{"compound": "Ag3Cr(NH3)6(CN)6·2H2O", "space_group": "#2", "method": "r2SCAN+rVV10", "rms displacement along one axis at 298 K (Ag) [Å]": 0.208, "rms displacement along one axis at 298 K (Cr) [Å]": 0.135, "rms displacement along one axis at 298 K (C) [Å]": 0.184, "rms displacement along one axis at 298 K (O) [Å]": 0.194, "rms displacement along one axis at 298 K (N) [Å]": 0.186, "rms displacement along one axis at 298 K (H) [Å]": 0.250}
{"compound": "Nd2O2S", "space_group": "#164", "method": "r2SCAN meta-GGA", "rms displacement along one axis at 298 K (Nd) [Å]": 0.065, "rms displacement along one axis at 298 K (O) [Å]": 0.078, "rms displacement along one axis at 298 K (S) [Å]": 0.078}
{"compound": "Y5Mo2O12", "space_group": "#31", "method": "r2SCAN+U", "rms displacement along one axis at 298 K (Y) [Å]": 0.064, "rms displacement along one axis at 298 K (Mo) [Å]": 0.061, "rms displacement along one axis at 298 K (O) [Å]": 0.078}
{"compound": "Ca3La3(BO3)5", "space_group": "#186", "method": "r2SCAN meta-GGA", "rms displacement along one axis at 298 K (Ca) [Å]": 0.074, "rms displacement along one axis at 298 K (La) [Å]": 0.071, "rms displacement along one axis at 298 K (B) [Å]": 0.074, "rms displacement along one axis at 298 K (O) [Å]": 0.089}